Simulation summary

compound & space group & system & theory & remark & result \\
\hline
In$_2$SSe$_3$Zn & #1 & - & DFT-r2SCAN & - & calculated maximum gap around the Fermi energy 1.582 eV; calculated energy gap between occupied and unoccupied states 1.582 eV \\
ordered Hg$_{0.8}$Zn$_{0.2}$Se$_{0.4}$Te$_{0.6}$(11$\bar{2}$0) surface & #160 & 8.9 Å thick film & HISS & - & ionization potential (IP) 5.79 eV \\
Cu$_4$PdTa & #216 & - & MS0 & - & electronic density of states near the Fermi level (within about 0.4 eV) 0.451 states/eV per atom \\
BaGaPt & #198 & neutral Ga vacancy (VGa), 24 atoms per supercell & optB88-vdW & - & electronic density of states near the Fermi level (within about 0.4 eV) 0.565 states/eV per atom \\
Ag$_2$RuV & #129 & - & PET-OMAD-S (machine-learned potential) & - & polycrystalline shear modulus in the Voigt-Reuss-Hill approximation 58.52 GPa; polycrystalline Young's modulus (Hill) 154.7 GPa; elastic stiffness constant C$_{11}$ 240.6 GPa; elastic stiffness constant C$_{12}$ 91.88 GPa; elastic stiffness constant C$_{13}$ 116.8 GPa; elastic stiffness constant C$_{33}$ 175.0 GPa \\
AuBa$_8$In$_2$(001) surface & #12 & 7.6 Å thick film & DFT-HSE06 & doubtful: it includes the strain energy of another functional's geometry & γ$_{surf}$ 0.46 J m⁻² \\
GaLa$_5$Se$_4$(100) surface & #87 & 19.2 Å thick film & DFT-PBEsol & - & electronic density of states near the Fermi level (within about 0.2 eV) 0.529 states/eV per atom \\
Rb2AgRhCl6 & P-3m1 & (11-20) surface, 10.4 Å film & HISS & - & ionization potential (IP) 7.14 eV \\
ScZn$_2$ & #194 & neutral antisite Sc on the Zn sublattice (ScZn) (12-fold site), 36-atom host supercell, Zn-rich regime & DFT-PBEsol & - & formation enthalpy 1.90 eV \\
hexagonal GaTe & P63/mmc & Sc substituting for Te, 1 in 16 & r2SCAN+D3(BJ) & - & energy of substitution 1.93 eV \\
Ra2LuSbO6 & Fm-3m & neutral O vacancy, 30-atom cell, from the pure elements & DFT-HSE06 & doubtful: it includes the strain energy of another functional's geometry & formation enthalpy 4.66 eV \\
AgCuNiSn & P21/m & (010) surface, 4.3 Å film & DFT-r2SCAN & - & γ$_{surf}$ 0.96 J m⁻² \\
InAl3As3Bi & Cm & - & DFT-HSE06 & - & calculated band-gap energy 0.40 eV \\
Al4Ga2AsP5 & P1 & - & DFT-PBEsol & - & ΔE$_f$ -0.49 eV/atom \\
CuHf$_2$Si$_4$(001) surface & #63 & 3.6 Å thick film & DFT-r2SCAN & - & calculated band-gap energy 0.00 eV \\
Ag$_3$Al$_2$Cu & - & slab cut parallel to the (110) plane, roughly 9 angstroms thick, using the ordered phase's crystallographic axes, outermost silver atoms replaced by iridium & DFT-HSE06 & doubtful & electronic density of states near the Fermi level (within about 0.2 eV) 0.406 states/eV per atom \\
Cu$_2$SnTe$_3$(010) surface & #44 & 19.3 Å thick film & WC & - & E$_{vac}$ − E$_F$ 4.46 eV \\
CoSiTi & #12 & - & DFT-HSE06 & - & calculated band-gap energy 0.00 eV \\
Cu$_4$Ge$_2$Mn$_3$ & #189 & - & SevenNet-0 (machine-learned potential) & - & bulk modulus 90 GPa \\
Ge$_2$Ni$_3$Pd$_3$Si(10$\bar{1}$0) surface & #189 & 5.4 Å thick film & DFT-HSE06 & - & electronic density of states near the Fermi level (within about 0.2 eV) 0.284 states/eV per atom \\
NbSiTi & #157 & Mo at the Ti position (MoTi), sublattice concentration 1/9 & DFT-PBEsol & - & energy of substitution 0.87 eV \\
ordered Ga$_{0.5}$Al$_{0.5}$P$_{0.25}$As$_{0.75}$ & #38 & neutral As vacancy (VAs) (site 1 of 2), 32-atom supercell, referenced to the pure elements & r2SCAN+D4 & - & formation enthalpy 3.92 eV \\
wolframite-type GaO$_4$Ta & - & - & r2SCAN+rVV10 & doubtful & hole effective mass m$_h$* harmonically averaged over directions 2.066 m_e \\
Fe$_3$Ge & #225 & Sb at the Ge position (SbGe), sublattice concentration 1/8 & r2SCAN+rVV10 & - & electronic density of states near the Fermi level (within about 0.4 eV) 0.765 states/eV per atom; spin polarization near the Fermi level -49.48 %; cell spin magnetic moment 57.08 Bohr magnetons; maximum spin magnetic moment on a single atom 2.744 Bohr magnetons \\
Ag$_2$BaF$_8$Ti & #10 & neutral F vacancy (VF) (1-fold site), 36 atoms per supercell & r2SCAN+rVV10 & - & cell spin magnetic moment 1 Bohr magnetons; maximum spin magnetic moment on a single atom 0.432 Bohr magnetons \\
ordered Ga$_{0.4}$Al$_{0.3}$In$_{0.3}$P$_{0.4}$Sb$_{0.6}$ & #8 & - & DFT-r2SCAN & - & hole effective mass m$_h$* harmonically averaged over directions 0.163 m_e; alloy formation enthalpy from the R3m parent compounds Ga$_2$Al$_3$P$_2$Sb$_3$ and Ga$_2$In$_3$P$_2$Sb$_3$ -0.589 meV per atom \\
AlFO$_4$Se & #2 & neutral Al vacancy (VAl) (site 1 of 2), 28-atom supercell, referenced to the pure elements & DFT-HSE06 & doubtful: it includes the strain energy of another functional's geometry & formation enthalpy 16.07 eV \\
ordered Hf$_{0.5}$Zr$_{0.5}$S$_{1.75}$Te$_{0.25}$ & #6 & vanadium at the Zr position (next to 4 S and 2 Te), sublattice concentration 1/4 & HSE06+D3(BJ) & - & electronic density of states near the Fermi level (within about 0.4 eV) 0.071 states/eV per atom; spin polarization near the Fermi level 28.21 %; cell spin magnetic moment 1.691 Bohr magnetons; maximum spin magnetic moment on a single atom 1.750 Bohr magnetons \\
Ga$_2$NP & #115 & As at the N position (AsN), sublattice concentration 1/8 & DFT-r2SCAN & - & unit-cell edge length a 3.605 Å; c 9.897 Å; average distance from the dopant site to its 4 nearest neighbors 2.362 Å; change in cell volume per atom 4.633 % \\
AsBi$_3$S$_3$ & #11 & neutral Bi vacancy (VBi) (next to 1 As and 6 S), 28-atom supercell, referenced to the pure elements & DFT (LDA) & - & formation enthalpy 3.90 eV \\
Si$_{13}$Sn & #44 & B at the Si position (BSi) (site 1 of 7), sublattice concentration 1/26 & r2SCAN+SOC & doubtful: it includes the strain energy of another functional's geometry & energy of substitution 0.95 eV \\
BaGa$_2$GeIn(100) surface & #5 & 9.7 Å thick film & mBEEF & doubtful: it includes the strain energy of another functional's geometry & γ$_{surf}$ 0.46 J m⁻² \\